Computed values

Q: What does PET-MAD-S 1.6+D3(BJ) (machine-learned potential) give for GaInO3 (R3c) ((11-20) plane strained biaxially by -1.5%)?
A: The E_strain is 4.860 meV/atom and the mean biaxial stress (tension positive) is -4.953 GPa.

Task: estimate the MACE-MPA-0 (machine-learned potential) result for AlNbO4 (P-4m2) (on the lattice of ScNbO4) (remark: without LO-TO splitting).
Answer: highest-frequency Γ mode without LO–TO splitting 594 cm-1

Q: What does PET-OMat-S (machine-learned potential) give for lithium auride (LiAu) (I4_1/amd)?
A: The mean atomic volume is 16.5 A^3/atom.

Task: estimate the PBE result for YCd2Ge2 (P-3m1).
Answer: mean atomic volume 23.7 A^3/atom

Task: estimate the r²SCAN result for AlN2Sc (P3m1) (fixed GaAlN2 cell).
Answer: average high-frequency dielectric constant 5.301, directionally averaged long-wavelength refractive index 2.302 and extraordinary minus ordinary refractive index -0.039

Task: estimate the PBE result for Ba2O6SnTi (Amm2).
Answer: theoretical minimum direct energy gap 2.337 eV

Q: What does PBEsol give for AgAl4Ni3 (Cmmm)?
A: The mean atomic volume is 12.7 A^3/atom.

Task: estimate the LDA result for Ca6GeO2Sn (P4/mmm) ((001) plane strained biaxially by -1.2%).
Answer: theoretical E_gap 0.00 eV

Task: estimate the PBEsol result for GaIn3Se2Te2 (C2) (under biaxial strain of +2.25% in the (010) plane, other dimensions fixed).
Answer: mean nearest-neighbour distance 2.739 Å, shortest Ga–neighbor distance in the first coordination shell 2.455 Å and longest Ga bond length in the first coordination shell 2.662 Å

Q: What does PBE give for Ga2N5Sc2Y (R3m)?
A: The average electron effective mass is 0.41 m_0.

Task: estimate the WC result for Cd4MnS5 (R3m) (under biaxial strain of -3% in the (0001) plane, other dimensions fixed).
Answer: net spin moment 0.50 Bohr magnetons per atom

Q: What does rSCAN give for AsGaInSb (P3m1) (remark: doubtful: it includes the strain energy of another functional's geometry)?
A: The E_form is -0.31 eV per atom.

Task: estimate the PBEsol result for CHf4N4Ti (R3m) ((0001) plane strained biaxially by -3%).
Answer: mean atomic volume 10.7 A^3/atom

Q: What does LDA give for HgMgSeTe (R3m)?
A: The mean atomic volume is 29.4 A^3/atom.

Task: estimate the rSCAN result for Bi2OSi2 (I4/mmm).
Answer: average DOS within approximately ±0.2 eV of the Fermi level 0.339 states/eV per atom

Q: What does PBE give for TaSbS5 (I4mm) (remark: without LO-TO splitting)?
A: The highest-frequency Γ mode without LO–TO splitting is 508 cm-1.